Calculated properties

Calculations on RuAl (CsCl prototype), Σ3 (111)[1-10] symmetric tilt GB, F interstitial (most stable site, one solute atom per 0.62 nm²) with r2SCAN meta-GGA yield a shortest F-Al distance from the solute of 1.99 Å, a shortest F-Ru distance from the solute of 2.74 Å, a Bader charge of the F solute of -0.97 e and a Voronoi volume of the F solute of 11.3 Å³.